r2SCAN predicts that the full screw dislocation in boron phosphide (BP) [#216] (Burgers vector 1/2⟨110⟩, line along ⟨110⟩, core structure: shuffle set, in the middle of a six-membered ring, dipole array with cores 16 Å apart) (remark: not checked against measurements) has a shortest B-P bond (at the core) of 1.86 Å and a longest B-P bond (at the core) of 2.22 Å.